{"formula": "SiO2(101) surface (α-cristobalite) bearing 4.9 OH/nm² as single silanols", "case": "reaction O-VO(OiPr)2* + H2O → O-V(OH)2(OiPr)2* (addition across a double bond; following O-H* + VO(OiPr)3 → O-VO(OiPr)2* + iPrOH; the grafted V is bonded to one O of the surface), 1.63 nm² supercell", "xc": "transition-state theory on ωB97M-V//r2SCAN+rVV10", "remark": "not checked against measurements; a higher saddle may lie on the way", "log10 of the rate in s⁻¹ per unoccupied site for gas-phase reactant at 1 Torr crossing the barrier at 100 °C": -8.4, "log10 of the rate in s⁻¹ per unoccupied site for gas-phase reactant at 1 Torr crossing the barrier at 200 °C": -6.5, "log10 of the rate in s⁻¹ per unoccupied site for gas-phase reactant at 1 Torr crossing the barrier at 300 °C": -5.2, "log10 of the rate in s⁻¹ per unoccupied site for gas-phase reactant at 1 Torr crossing the barrier at 400 °C": -4.3, "log10 k (s⁻¹) for barrier crossing from the adsorbed state, 100 °C": -5.8, "log10 k (s⁻¹) for barrier crossing from the adsorbed state, 200 °C": -2.1}